Calculated properties

When the reaction O-[C3H9Si]* + AlMe2(OiPr) → O-AlMe(OiPr)* + [C3H9Si]Me (AlMe2(OiPr) = isopropoxodimethylaluminium) at a full inhibitor layer of (dimethylamino)trimethylsilane (bound by SiMe3(NMe2) + H* → SiC3H9* + C2H7N; 2.8 per nm²), less one molecule per cell, on amorphous SiO2 with 4.1 OH per nm² (1.45 nm² cell) is calculated with r2SCAN+rVV10 (remark: one patch of a glass that a learned potential made; the slab has a lower form), the d_TS(Si–C), reacting atoms is 2.36 Å, the d_TS(Al–O), reacting atoms is 1.79 Å, the d_TS(Si–O), reacting atoms is 2.19 Å and the d_TS(Al–C), reacting atoms is 2.07 Å. We ran a mean-field microkinetic model on optB88-vdW//rev-vdW-DF2 (worse than guessing on published processes) on thermal ALD of WSi2 on Si-terminated tetragonal WSi2(112) from W(CO)6, then SiH2I2 (doses: 10 Pa for 2 s then 100 Pa for 10 s, with 5 s purges) (remark: this model missed its lab check; growth from the precursor alone may be false; the model has no sink for the precursor's carbon, so any that stays limits growth; saturation is unsure, as dense layers rebuild the surface; no growth of WSi2, with solid WC favoured; that may be false, as this functional puts deposition too far uphill; not yet steady) and found that its net Si gain per ALD cycle at a substrate temperature of 200 °C is 0.00 atoms/nm² and its net W gain per ALD cycle at a substrate temperature of 200 °C is 0.019 atoms/nm². When a neutral Br atom interacting with a neutral Lu atom in vacuum (lowest electronic state found, classical scattering by the repulsive part of the potential, by centre-of-mass energy) is calculated with scalar-relativistic CCSD(T) (remark: not checked against measurements; less sure, as one determinant describes the pair poorly), the σ_m at 100 eV is 4.95 Å², the σ_m at 300 eV is 3.10 Å² and the σ_m at 1000 eV is 1.73 Å². When the gas-phase dissociative electron attachment e⁻ + Se(tBu)Cl → SeCl + tBu⁻ is calculated with PBE0-D3(BJ)//ωB97X-D3(BJ) (remark: not checked against measurements), the reaction threshold energy from thermochemistry at 0 K is 2.66 eV. When a Ga atom (bonded to 4 O; 3.90 Å from the defect) at interstitial H (charge -1; as H on metal; nearest metals In at 1.8 Å, In at 1.9 Å, Ga at 2.7 Å, Ga at 3.2 Å and In at 3.4 Å) in a-InGaZnO (In:Ga:Zn = 2:2:1) is calculated with LAK on r2SCAN geometries (remark: such values missed their lab check; a learned potential made the glass; usually not the lowest form at this charge), the ⁷¹Ga quadrupole coupling C_Q (eQV_zz/h) is -19.0 MHz. We ran PBEsol (partly with r2SCAN force constants) + T-matrix and Boltzmann transport on Re on Si's site in diamond cubic Si [Fd-3m] (charge -1, no free-carrier scattering, 1e20 defects/cm³, 300 K, relaxation-time approximation) (remark: the same calculation in r2SCAN missed its lab check on dopants that give free carriers; from a small supercell, whose images affect the defect strongly) and found that its frequency below which phonons contribute 50% of κ_L is 2.8 THz and its phonon MFP at 50% thermal conductivity accumulation is 100 nm. When an O atom (neighbours Ga at 1.84 Å (which has 3 O), Ga at 1.85 Å (4 O), Zn at 2.13 Å (4 O); 3.32 Å from the defect) at an O vacancy (charge +1; the missing O was bonded to 2 Ga and 1 Zn; nearest metals Ga at 1.8 Å, Zn at 2.1 Å, Ga at 2.7 Å, Zn at 3.1 Å and Zn at 3.6 Å) in amorphous InGaZnO4 of low density (5.24 g/cm³) is calculated with HSE06 on r2SCAN geometries (remark: not checked against measurements; a learned potential made the glass; this form is never the stable one in HSE06), the ¹⁷O a_iso is -42.7 MHz, the ¹⁷O hyperfine principal value (smallest in magnitude) is -32.3 MHz, the principal ¹⁷O hyperfine coupling constant of intermediate magnitude is -32.8 MHz and the ¹⁷O hyperfine principal value (largest in magnitude) is -62.9 MHz. When tricarbonyl(1,3-cyclohexadiene)ruthenium adsorbed on amorphous Ta2O5 film surface with an areal OH density of 4.7/nm² (1.27 nm² cell) is calculated with HSE06-D3(BJ)//r2SCAN+rVV10 (remark: not checked against measurements; one patch of a glass that a learned potential made; the slab has a lower form), the molecular adsorption energy (negative if bound) is -1.29 eV. We ran r2SCAN+rVV10 on magnesium-doped tetragonal HfO2 (space group P42/nmc) with Mg on 9.38% of its cation sites and compensating vacancies on 4.69% of its O sites (stress-free, one quasi-random Hf29Mg3O61 cell) (remark: not checked against measurements; the tetragonal cell is distorted, and is tetragonal only on average; nearer to cubic than to tetragonal) and found that its shortest pseudocubic lattice parameter is 5.064 Å, its intermediate axis length of the pseudocubic unit cell is 5.069 Å and its longest pseudocubic lattice parameter is 5.084 Å. We ran B2GP-PLYP-D3(BJ)//ωB97X-D3(BJ) on the ionizing electron–Rh(NH2)(OAc)2 collision in the gas phase that yields the Rh(OAc)2 cation, a neutral NH2 fragment and 2 free electrons (remark: not checked against measurements; a ground state's spin is unsure) and found that its reaction threshold energy from thermochemistry at 0 K is 10.51 eV. We ran rev-vdW-DF2 with spin-orbit coupling on a 4-layer stack of BN in Ab Bc Ab Ba stacking (sites lettered from the bottom, anions in capitals) (remark: not checked against measurements) and found that its average electrostatic potential at the atoms of layer 2 relative to those of layer 1 (layers numbered from the bottom) is 156.8 mV, its average electrostatic potential at the atoms of layer 3 relative to those of layer 2 (layers numbered from the bottom) is -132.0 mV and its average electrostatic potential at the atoms of layer 4 relative to those of layer 3 (layers numbered from the bottom) is -30.6 mV. We ran ωB97M-V/SMD//B3LYP-D4 with no outer waters on the [Ag(C3H4N2)(OH)] species in an aqueous medium (linear, singlet, ligand bound by 1 ring N, protonated at ring N; ligand, in any protonation state: pyrazole) and found that its Ag charge in Knizia's intrinsic atomic orbital scheme is 0.65 e, its intrinsic atomic orbital charge on the pyrazole ligand is 0.16 e, its partial charge on the hydroxide ligand from intrinsic atomic orbital analysis is -0.80 e and its maximum hydrogen IAO charge is 0.377 e. We ran DFT (r2SCAN) on gadolinium on the indium site (Gd_In) in bixbyite In2O3 (on the 24d site with 6 O neighbours at a mean 2.19 Å) (remark: this charge state isn't settled) and found that its r_min(Gd–O), charge state q = +2 is 2.23 Å, its Gd displacement from the ideal lattice site, charge state +2 is 0.20 Å, its r_min(Gd–O), charge state q = +1 is 2.17 Å and its Gd displacement from the ideal lattice site, charge state +1 is 0.03 Å. When Mn single atom on a free-standing 1H-WSe2 monolayer with a single O-for-Se substitution in the top Se layer (where it lands from above) is calculated with r2SCAN+rVV10 (remark: this method missed its lab check), the height above the mid-plane of the sheet is 3.00 Å. When an ordered monolayer of the phosphonic acid C18H39O3P (R-PO(OH)2 → RPO3H* + ½ H2, R = octadecyl) on bare Cu(100) is calculated with BEEF-vdW on rev-vdW-DF2 geometries (remark: this kind of calculation missed its lab check; at one density or more, a proton has passed between the heads, so the equation gives their average form), the SAM packing density with the lowest energy per adsorbate (3.94 vs 4.51 vs 5.26) is 4.51 molecules/nm². We ran transition-state theory on HSE06-D3(BJ)//r2SCAN+rVV10 on the reaction O-H* + Ru(EtCp)2 → O-Ru(EtCp)* + EtCpH (Ru(EtCp)2 = bis(ethylcyclopentadienyl)ruthenium) at a full inhibitor layer of butanethiol (bound by BuSH + OH* → C4H9S* + H2O; 3.3 per nm²), less one molecule per cell, on amorphous HfO2 film surface with an areal OH density of 6.7/nm² (1.19 nm² cell, gas at 10 Pa) (remark: not checked against measurements; one patch of a glass that a learned potential made; with estimated vibrations) and found that its Arrhenius activation energy for product desorption into the gas phase at 250 °C is 1.43 eV and its decadic logarithm of the rate constant for release of the gaseous product from the surface in s⁻¹ at 250 °C is 5.0. We ran r2SCAN+rVV10 on the reaction PH3(g) → PH2* + H* (dissociative adsorption; PH2 goes to the Ge atom and H to the P atom) at the two atoms of one dimer (bare Ge and bare P) on clean Ge(001)-(2×1) (2.56 nm² cell) (remark: not checked against measurements; the adsorbed state is at another site) and found that its adsorption energy before reaction, E(adsorbed) − E(separated) is -1.09 eV. We ran r2SCAN+rVV10 on the reaction Si-O + H2O → Si-OH + H-O of one molecule with one Si-O bond in amorphous MgSiO3 (at one 1.6 Å bond picked for a low transition state, with the attacked Si bonded to 4 O, and the leaving O to 1 Si and 3 Mg at angles of 116°, 118° and 139° to the bond) (remark: this method missed its lab check on reaction energies; a learned potential made the glass; other bonds change too; the search is unsure in glasses with a metal; the attacked bond doesn't fully break; counted from a lower form of the glass) and found that its product-state energy with the free molecule plus empty glass as the zero of energy (negative = more stable) is -0.22 eV. We ran harmonic transition-state theory on rev-vdW-DF2 on the reaction SiI2* → SiI* + I* on Si-terminated C54-TiSi2(111) precovered with 17.6 Si per nm² (1.36 nm² cell) (remark: this method missed its lab check on clean surfaces' barriers; the layer has a lower arrangement that the search missed; the surface itself rearranges; the layer rearranges into a lower form than its reference; the search may have missed a lower arrangement of the layer) and found that its log10 of the reactive sticking coefficient at 300 °C is 0.0. When interstitial O at the Σ3 (112)[1-10] symmetric tilt grain boundary in CsCl-type RuAl (one solute atom per 0.87 nm²) is calculated with RPBE (remark: not checked against measurements), the ground-state-site segregation energy from an interstitial site in bulk RuAl (negative if energetically favourable) is -0.61 eV. When a boron interstitial (B_i) in Si2CN4 [Aea2] is calculated with G0W0 from r2SCAN + r2SCAN relaxation energies (remark: a lower state may be missing; an unsure finite-size correction; the carriers may be the host's own; a charge may not be stable; the host's gap may be too narrow; not converged with the cell's size; not checked against measurements), the transition level ε(2-/3-) measured from the VBM is 5.50 eV. When antiperovskite Y3AlC (r2SCAN structure) is calculated with LAK + Boltzmann transport with a constant mean free path (remark: the same calculation in r2SCAN missed its lab check; its Fermi surface is small, so slight doping could change this greatly), the apparent charge-carrier density from the modulus of the mean Hall constant at 295 K is 0.0443 ×10²² cm⁻³ and the carrier Hall mobility normalised to a mean free path of 1 nm at 295 K is 7.02 cm²/(V s). We ran CCSD(T)//ωB97X-D3(BJ) on the gas-phase dissociation RhBr(CO) → Rh(CO) + Br (remark: not checked against measurements) and found that its BDE(0 K) is 2.76 eV. When the reaction O-H* + MoO2Cl2 → O-MoO2Cl* + HCl at a full inhibitor layer of trimethoxy(propyl)silane (bound by Si(nPr)(OMe)3 + H* → SiC5H13O2* + CH4O; 1.8 per nm²), less one molecule per cell, on TiN(111) surface with a full O monolayer at bulk-continuation N sites, one in three O present as O-H (1.62 nm² cell, gas at 10 Pa) is calculated with transition-state theory on optB88-vdW//r2SCAN+rVV10 (remark: not checked against measurements; from a constrained structure, not a true saddle; the products lie above the transition state; with estimated vibrations), the decadic logarithm of the reaction probability per incident molecule at 400 °C is -0.1. When the Ir2Si-terminated MnP-type IrSi(101) / 7 atomic planes of N-terminated rock-salt TiN(111) / Ir2Si-terminated MnP-type IrSi(101) junction (listed from the bottom up, matched at 4:14:4 surface cells, strained by up to 1.5%, each crystal's close-packed rows turned from the last one's by 9° then 9°, the two leads aligned) is calculated with DFT-PBEsol (remark: the same calculation in r2SCAN missed its lab check; an idealized interface), the work of adhesion (between the lower IrSi and the TiN) is 2.42 J/m² and the W_a, TiN/overlying IrSi interface is 2.38 J m⁻². When the Langmuir–Hinshelwood reaction O* + H2O* → 2 OH* on Ru(10-15) is calculated with optB88-vdW//rev-vdW-DF2 (remark: the same calculation in rev-vdW-DF2 missed its lab check; the barrier may be too low, as DFT didn't follow the whole path), the ΔE‡ from the separately adsorbed reactants is 0.45 eV. When the gas-phase dissociative electron attachment e⁻ + TaF5(OH2) → TaF5⁻ + H2O is calculated with PBE0-D3(BJ)//ωB97X-D3(BJ) (remark: not checked against measurements), the reaction threshold energy from thermochemistry at 0 K is -0.27 eV. We ran HSE06 on r2SCAN geometries on an O atom (bonded to 3 In; 3.79 Å from the defect) at an O vacancy holding one H (charge -1; as H on metal; the missing O was bonded to 3 In; nearest metals In at 1.9 Å, In at 2.0 Å, In at 2.4 Å, In at 2.7 Å and Zn at 4.0 Å) in amorphous InZnO_x (In/Zn = 5/1) (remark: such values missed their lab check; a learned potential made the glass; the structure isn't a minimum in HSE06; it may ionize in a larger cell; metals trap two of the electrons, and in HSE06 such forms are almost never as stable as charge +1) and found that its ¹⁷O quadrupole coupling C_Q (eQV_zz/h) is 7.63 MHz. We ran DFT (r2SCAN) on bcc Mo symmetric tilt Σ9 (114)/[1-10] GB with Au solute (substituting for Mo 2.1 Å from the boundary plane, one solute atom per 0.84 nm²) (remark: this method missed its lab check) and found that its segregation energy from substitutional solution in bulk molybdenum (negative when the solute is bound) is -0.77 eV. We ran DFT (r2SCAN) on the fcc Cu(111) / ThSi2-type LaSi2(100) junction (listed from the bottom up, matched at 22:2 surface cells, strained by up to 2.5%, each crystal's close-packed rows turned from the last one's by 12°) (remark: an idealized interface) and found that its interlayer spacing between the lower Cu and the upper LaSi2 is 2.27 Å, its shortest cross-interface Cu-Si distance, bottom Cu to top LaSi2 is 2.30 Å and its shortest cross-interface Cu-La distance, bottom Cu to top LaSi2 is 2.77 Å. We ran ωB97X-D3(BJ) on gaseous CoH(CO)3⁺ (doublet, cation of: tricarbonylhydridocobalt) and found that its d(Co–H) is 1.475 Å, its smallest cobalt–carbon internuclear separation (central atom to ligand) is 1.872 Å, its longest Co–C distance from the central atom to a ligand is 1.952 Å, its smallest C–Co–C valence angle is 101 deg, its ∠(C–Co–C)_max is 158 deg and its smallest carbon–cobalt–hydrogen angle is 79 deg. When Al on Mo's site in 2H-MoS2 [P63/mmc] (in the growth that favours it most, with chemical potentials relative to the elements of -3.15 eV for Al and -2.97 eV for Mo) is calculated with r2SCAN+rVV10 with HSE06 band edges (remark: not checked against measurements), the defect formation energy at the valence band maximum (q = 0) is 3.31 eV, the defect formation energy at the valence band maximum (q = -1) is 3.73 eV and the formation energy for E_F in the middle of the band gap is 2.99 eV.